Calculated properties

Within r2SCAN, Ag3AsS2Te2 [C2, No. 5] is found to have a mean distance between the arsenic site and the 2 closest atoms of 2.220 Å.